According to DFT (LDA), the (111) surface plane of C1 Pb1 Ti3 (Pm-3m) has a surface energy γ of 2.20 J m-2. According to r2SCAN+rVV10, GaAl4Sb5 (Imm2) has a B0 of 57 GPa.